DFT results

According to DFT (r2SCAN), Ca₂C₃ [I4̄3d] has a density of 2.55 g/cm3, a ΔE vs. competing phases of 146 meV atom⁻¹, a cohesive energy (E_coh) of 5.54 eV per atom and a N(EF) of 0.28 per eV per atom.